| compound | symmetry | system | method | remark | result |
|---|---|---|---|---|---|
| SnAl$_2$Te | I-42d | - | DFT-LDA | - | volume 29.5 Å^3/atom |
| Al$_2$Co$_2$Ti | I4/mmm | at 2 GPa | DFT (PBEsol) | - | a-axis lattice constant 2.739 Å; c-axis lattice parameter 17.09 Å; density 5.689 g/cc; mean nearest-neighbour distance 2.491 Å; shortest Co–X distance (X in the first shell) 2.390 Å; largest Co–ligand distance in the first coordination shell 2.931 Å |
| AlGa$_3$N$_2$As$_2$ | Cm | on the lattice of Ga3AlN2P2 | PET-OMAD-S (machine-learned potential) | without LO-TO splitting | ω$_{max}$(Γ) 582 cm⁻¹ |
| Co$_3$Hf$_5$ | P4/mmm | - | SevenNet-0 (machine-learned potential) | - | bulk modulus B$_0$ 135 GPa |
| Ag$_3$AsSe$_4$ | P-43m | - | r2SCAN meta-GGA | without LO-TO splitting | ω$_{max}$(Γ) 234 cm⁻¹ |
| NiPt$_2$Co | P2/m | +2.4% biaxial strain in the (001) plane | PBEsol+DMFT | - | maximum PM-phase persistent d-shell moment 1.760 μ_B; largest instantaneous d-shell magnetic moment 1.945 μ_B; m*/m$_{band}$ 4.551 |
| Zn$_2$HgCdSe$_4$ | P-42m | on the lattice of CdHgZn2S4 | DFT-LDA | - | calculated min. direct gap 0.612 eV |
| PtZnAs | F-43m | on the lattice of MgPtAs | DFT (PBEsol) | - | bulk resistivity at room temperature 32.7 μΩ cm |
| Ba2SrS3 | Immm | - | PET-MAD-S 1.6 (machine-learned potential) | without LO-TO splitting | ω$_{max}$(Γ) 213 cm⁻¹ |
| Al$_4$PAs$_3$ | Pmm2 | - | r2SCAN meta-GGA | - | calculated min. direct gap 1.777 eV |
| TiCu$_3$NaS$_4$ | P-43m | - | DFT (PBEsol) | - | static k value 7.2 |
| Pd$_2$ZrCa | P4/mmm | - | DFT (PBEsol) | doubtful | average Fermi velocity 4.370 10⁵ m/s |
| L12 Pd$_3$Pt | - | -1% biaxial strain in the (001) plane | SCAN | - | DOS near E$_F$ (about ±0.2 eV) 1.710 states/eV per atom; strain energy E$_s$ 1.461 meV atom⁻¹; average in-plane stress (tensile positive) -1.898 GPa |
| 4H-SnS$_2$ | - | -1.2% uniaxial strain along [11-20] | r2SCAN+D3(BJ) | - | average lateral strain 0.322 % |
| Al$_5$Ga$_3$As$_8$ | R3m | on the lattice of Ga3Al5P8 | r2SCAN meta-GGA | - | mean nearest-neighbour distance 2.368 Å; mean distance between the arsenic site and the 4 closest atoms 2.368 Å |
| YGe$_3$ | Cmcm | -1% uniaxial strain along [010] | HSE06 hybrid DFT | - | DOS near E$_F$ (about ±0.2 eV) 0.261 states/eV per atom; strain energy E$_s$ 0.868 meV atom⁻¹; uniaxial stress (+ tensile, − compressive) -1.285 GPa |
| ZnCdMg$_2$Te$_4$ | P-42m | - | r2SCAN meta-GGA | - | E$_f$ -0.80 eV atom⁻¹ |
| In$_2$GaZnAu$_4$Sr$_2$ | C222 | - | HSE06 hybrid DFT | - | calculated band gap 0.00 eV |
| AlB$_2$P$_3$ | P3m1 | -1.5% uniaxial strain along [0001] | PET-OMat-S (machine-learned potential) | - | strain energy E$_s$ 2.775 meV atom⁻¹; uniaxial stress (+ tensile, − compressive) -4.085 GPa |
| Ca4MgTe3S2 | Imm2 | - | PBEsol+D3 | - | calculated band gap 1.61 eV |
| wolframite-type TaScO$_4$ | - | -1% uniaxial strain along [010] | vdW-DF-cx | - | strain energy E$_s$ 0.530 meV atom⁻¹; uniaxial stress (+ tensile, − compressive) -1.497 GPa |
| RhSrSi | P4/nmm | - | DFT (PBEsol) | - | E$_f$ -0.81 eV atom⁻¹ |
| Hf2PtSe2S2Te2 | Cm | - | r2SCAN+D3(BJ) | - | density 7.662 g/cc; mean nearest-neighbour distance 2.552 Å; a-axis lattice constant 18.90 Å; unit-cell parameter b 3.769 Å; c-axis lattice parameter 6.272 Å; conventional-cell β 92.96 deg |
| Pd$_3$Co | P4/mmm | -1% biaxial strain in the (001) plane | DFT-LDA | - | volume 13.2 Å^3/atom |